Simulation summary

Within r²SCAN on HSE06 geometries, In on Hf's site next to interstitial Cu in monoclinic HfO2 in P21/c (charge -1, spin 1/2, about C1 symmetry, nucleus: Cu with 3 O at 1.96 to 2.27 Å, 1 In at 2.58 Å and 3 Hf at 2.58 to 2.76 Å, part of the defect and with the most spin) (remark: transition-metal guests' couplings missed their lab check; this charge is never the stable one) is found to have an isotropic ⁶³Cu hyperfine coupling a of 2136 MHz and an axial ⁶³Cu hyperfine coupling b (A∥ = a + 2b) of 43.3 MHz.